Calculated properties

compound	symmetry	case	method	result
CdMg₂BN₃	P6₃/mmc, No. 194	-	GAM	lowest optical phonon at the zone centre (negative if imaginary) 72.77 cm⁻¹
InAg₂Lu	I4/mmm, No. 139	-	LDA+U	volume 18.9 Å³ per atom
TaInS2	P-6m2	+2.4% uniaxial strain along [0001], other dimensions held	r2SCAN	resistivity at 300 K 43.1 μΩ cm
ordered TiSi₀.₅Ge₀.₅O₄	I4̄m2, No. 119	lattice parameters set to Hf₂SiGeO₈ values	rVV10	theoretical band gap 2.12 eV